Computed values

At the r2SCAN level, Co4N [P-3m1] shows a volume per atom of 10 Å3/atom.